Q: What does r²SCAN+D3(BJ) give for a (10-10)-oriented surface of rhombohedral YZrP2 (R-3m, rhombohedral) (slab thickness = 5.5 Å)?
A: The work function is 3.81 eV.

Q: What does r²SCAN+rVV10 give for a (110)-oriented surface of cubic MgTiAuAg (F-43m, cubic) (slab thickness = 11.4 Å)?
A: The surface formation energy is 1.53 J/m^2.